| Formula | Space group | System | Theory | Formation energy [eV] |
|---|---|---|---|---|
| NaAlH₄ | I4₁/a, tetragonal | neutral vacancy on the Na sublattice (V_Na), 60-atom cell, μi = μi(pure element) | PET-OMat-S (machine-learned potential) | 1.78 |